Simulation summary

Q: What does r²SCAN give for Y2Ag4GaSi3 (Amm2)?
A: The mean distance from Ga to its 5 nearest neighbours is 2.553 Å.